Computed values

Formula; Space group; Case; Method; Remark; Result
ZnAlON; Pmc21; neutral N vacancy, N-rich; DFT-r2SCAN; -; formation enthalpy 4.35 eV
CdSb2 (1 1 0) surface; I4122; terminated by half a plane of Cd over 2 Sb; r2SCAN+rVV10; -; direction-averaged surface stress (tensile positive) -0.4 N/m
half-Heusler DyPtSb (3 1 1) surface; -; terminated by Dy over Sb, from the bulk band edges; DFT-r2SCAN; 4f levels left out; electron affinity 2.35 eV
CdSO4·H2O; P21/c; O vacancy, site 4e at 0.28 0.1 0.23; DFT-HSE06; further charges may be stable; "trap level E_t − E_v (2+/0) 2.59 eV; trap depth E_c − E_t (2+/0) 3.03 eV"